Computed values

| formula | symmetry | theory | result |
|---|---|---|---|
| Cd3Pb2Se5 | Imm2 | PET-OMAD-S (machine-learned potential) | heat of formation -0.44 eV/atom |
| Y4SnN5 | I4/m | r2SCAN | crystallographic density Dx 6.178 g/cm³; mean distance to the closest neighbouring atom 2.390 Å; lattice parameter along the a axis 7.769 Å; c-axis length 4.848 Å; Sn-site bond length averaged over the 6 nearest neighbours 2.505 Å |